Computed values

AlPdNb [P6$_3$/mmc] was studied in DFT (PBEsol), where its resistivity from phonons at 300 K (in the basal plane) equals 69.21 μΩ cm, its resistivity from phonons at 300 K (along c) equals 17.58 μΩ cm, its electron-phonon coupling constant λ equals 0.716 and its electrons' mean free path at 300 K equals 2.812 nm.
In7PAs6 [R3m] was studied in PET-OMat-S (machine-learned potential), where its volume equals 29 Å³/atom.
Within r2SCAN meta-GGA, In$_2$S$_2$Te [Cc] is found to have a volume of 31 Å³/atom.
L21 AlCo$_2$Mn was studied in r2SCAN meta-GGA, where its lowest optical phonon at the zone centre (negative if imaginary) equals 246.5 cm⁻¹.